Computed values

Within dielectric-dependent r2SCAN hybrid on r2SCAN geometries, Li_i at the Si core of the vacancy-type Frank partial in silicon carbide (SiC) [P63mc] (4H, 1/4[0001] Burgers vector, ⟨11-20⟩ line, (0001) fault, lowest core configuration found, one defect per 12.3 Å of dislocation line) (remark: the same calculation in r2SCAN missed its lab check in Si; the clean core has a lower form, which was corrected for) is found to have a binding energy to the dislocation (positive if they attract, charge +1) of 1.41 eV.
Within HSE06 on r2SCAN geometries, N_As at the perfect screw dislocation in gallium arsenide (GaAs) [F-43m] (Burgers vector 1/2⟨110⟩, line along ⟨110⟩, core structure: glide set, reconstructed with a double period, one defect per 16.0 Å of line) (remark: the same calculation in r2SCAN missed its lab check in Si) is found to have a binding energy to the dislocation (positive if they attract, Fermi level 0.17 eV above the valence band) of 0.80 eV and a binding energy to the dislocation (positive if they attract, Fermi level 1.16 eV above the valence band) of 1.33 eV.